Calculated properties

Formula	Symmetry	System	Theory	C_Q(⁴³Ca) [MHz]	Voronoi spin population of the atom [electrons]
wurtzite gallium(III) nitride	P63mc	Ca_Ga–In_Ga complex, charge +1, spin 1, about Cs symmetry, nucleus: Ca with 5 N at 2.19 to 2.90 Å, part of the defect, 2.26 Å from the atom with the most spin	PBEsol on HSE06 geometries	2.06	0.056